Calculated properties

* GaAlNP (11-20) surface (P3m1), 7.0 Å film: MACE-MPA-0 (machine-learned potential) surface energy 0.53 J/m²
* CdIn₃ (0001) surface (P6₃/mmc), 10.8 Å film: GGA-PBEsol surface energy 0.41 J/m²
* NiFe (11-20) surface (P-6m2), 5.0 Å film: EAM (force field) surface energy 1.82 J/m²
* Ge₂SbAuTe₅ (11-20) surface (P3m1), 6.4 Å film: LDA (remark: doubtful: it includes the strain energy of another functional's geometry) surface energy 0.53 J/m²